According to DFT-PBEsol, the (1 1 0) surface plane of TiZrCN in P4/mmm, no. 123 (6.7 Å thick layer) has a WF of 3.12 eV. According to DFT-PBE, the (1 1 0) surface plane of CuPt in P4/mmm, no. 123 (3.9 Å thick layer) has a WF of 5.29 eV. At the DFT-PBEsol level, TiNbRu₂ in P4/mmm, no. 123 shows a unit cell dimension a of 3.057 Å, a cell parameter along the c axis of 6.313 Å, a D_calc of 9.654 g/cm³, a nearest-neighbor distance averaged over all atoms of 2.652 Å and a shortest interatomic distance of 2.627 Å. At the PBE+D3(BJ) level, a neutral I monovacancy in bismuth selenide iodide (BiSeI) in Pnma, no. 62 (24 atoms per supercell, pure elements as reference) shows a formation energy E_f of 2.40 eV. According to DFT-PBE, TiCuAl₄ in Cmmm, no. 65 has a DOS within ~0.4 eV of EF of 0.459 states/eV per atom. According to rev-vdW-DF2, a sheet of alpha-GeSe in Pnma (1 layer) has a cleaving energy of 0.48 J/m2. According to PET-MAD-S 1.6 (machine-learned potential), the (1 1 0) surface plane of ordered Hf₀.₅Ti₀.₅Si in P2₁/m, no. 11 (12.0 Å thick layer) has a surface formation energy of 2.26 J/m2. At the DFT-r2SCAN level, a neutral Te monovacancy (3-fold site) in CsGdCdTe₃ in Cmcm, no. 63 (36-atom supercell) shows a total magnetization of the cell of 42 Bohr magnetons and a maximum atom-resolved spin moment of 7.022 Bohr magnetons. At the DFT-PBEsol level, KLiIBr in Cm, no. 8 shows a highest Γ-point phonon frequency of the simulation cell of 246.4 cm-1. According to DFT-PBE, a (110) film of YScInN3 (about 10 Å thick) has an EA of 3.00 eV. At the DFT-r2SCAN level, the (0 1 0) surface plane of ordered Hf₀.₅Ti₀.₅O₂ in P2₁/m, no. 11 (5.8 Å thick layer) shows a calculated direct gap Eg,dir of 4.653 eV. At the DFT-PBE level, the (1 0 0) surface plane of Cd₃SSe₂ in Imm2, no. 44 (6.5 Å thick layer) shows a calculated band gap of 1.54 eV. According to BLYP, the (1 1 0) surface plane of CsCl-type RuTi (12.9 Å thick layer) (remark: doubtful: it includes the strain energy of another functional's geometry) has a surface formation energy of 1.87 J/m2. At the DFT-PBE level, the (001) surface of PdTeSe in C2/m (5.8 Å film) shows a nearest-neighbor distance averaged over all atoms of 2.550 Å, a film thickness measured between the outermost atomic centers of 3.039 Å and a shortest interatomic distance of 2.514 Å. Measurements on AlAs (F-43m) find a longitudinal speed of sound of 5.7 km/s (approximate, derived from GaAs/AlAs superlattice line frequencies with elastic model, along growth axis, Raman folded acoustic phonons) and a Debye temperature of 417 K (cubic, 300 K). According to PW91, zinc-blende AlAs in F-43m has a longitudinal acoustic velocity (polycrystalline average) of 5.814 km s⁻¹, an isotropic aggregate VS of 3.341 km s⁻¹ and an elastic Debye temperature θD of 385.7 K. According to DFT-HSE06, Al₇InN₄P₄ in Cm, no. 8 has a calculated band gap of 1.13 eV. At the DFT-PBE level, the (11-20) surface plane of RbLaCl₄ in R-3m, no. 166 (5.1 Å thick layer) shows a nearest-neighbor distance averaged over all atoms of 2.847 Å, a film thickness measured between the outermost atomic centers of 3.431 Å and a shortest interatomic distance of 2.737 Å. At the DFT-PBE level, the (10-10) surface of dhcp K in P63/mmc (4.1 Å film) shows a nearest-neighbor distance averaged over all atoms of 4.579 Å, a film thickness measured between the outermost atomic centers of 1.796 Å and a shortest interatomic distance of 4.579 Å. According to MACE-MPA-0 (machine-learned potential), Na₄Bi₃SbSe₈ in R-3m, no. 166 has a mean atomic volume of 27.3 Å3/atom. According to DFT-PBEsol, the (11-20) surface plane of Ga₃P₂Sb in P3m1, no. 156 (4.0 Å thick layer) has a nearest-neighbor distance averaged over all atoms of 2.345 Å, a film thickness measured between the outermost atomic centers of 3.053 Å and a shortest interatomic distance of 2.287 Å. According to DFT-PBEsol, the (1 0 0) surface plane of ordered W₀.₅Mo₀.₅Si₂ in C2/m, no. 12 (7.8 Å thick layer) has a WF of 4.52 eV. According to DFT (LDA), a neutral Se antisite on the S site (next to 3 Nb) in WNbS₂Se₂ in P3m1, no. 156 (24 atoms per supercell, pure elements as reference) (remark: doubtful: it includes the strain energy of another functional's geometry) has a formation energy E_f of 0.80 eV. At the DFT-r2SCAN level, the (1 0 0) surface plane of CoNi₂Si₆ in Immm, no. 71 (7.6 Å thick layer) shows a DOS within ~0.2 eV of EF of 0.258 states/eV per atom. At the HSE06+D3(BJ) level, a two-dimensional (2D) nanosheet of arsenic(III) iodide (AsI₃) in P-31m, no. 162 (1L) (remark: doubtful: the k-points may have missed a band edge, or a crossing of bands) shows an ionization potential of 6.77 eV.